Calculations on Ca2 Co1 O2 Se2 Zn1 [P3m1, no. 156] with optB88-vdW+U (remark: not the ground state) yield a net magnetic moment μ of 0.38 μ_B/atom.

Calculations on Ca1 Cd2 Te4 Zn1 [R3m, no. 160] with GGA-PBEsol yield a hole conductivity effective mass (directional harmonic mean) of 0.355 m_e.

Calculations on Ba1 Ca3 Ge8 [R32, no. 155] with r²SCAN (remark: without LO-TO splitting) yield a maximum zone-center phonon frequency (no LO-TO splitting) of 248 cm-1.

Calculations on Sc2 Si1 [P-3m1, no. 164] with HSE06+D3(BJ) (remark: without LO-TO splitting) yield a maximum zone-center phonon frequency (no LO-TO splitting) of 357 cm-1.